PBE0 predicts that Rb (Im-3m) has a cell parameter a of 5.734 Å. As measured, it has a = 5.7 Å (bcc).